CoGa2 (space group P4/mmm) / vdW-DF3-opt2 / density of states within about 0.4 eV of the Fermi level: 0.538 states/eV per atom
ordered Si0.5Ge0.5 (space group P-6m2) / PET-OMat-S (machine-learned potential) / lowest optical phonon at the zone centre (negative if imaginary): 66.71 cm⁻¹
NbFePt2 (space group P4/mmm), in the unit cell of NbZnPt2 / HSE06 hybrid DFT / net moment: 0.49 μB per atom
Bi2OSe2 (space group Cmc21) / SevenNet-l3i5 (machine-learned potential) / energy of formation: -0.62 eV per atom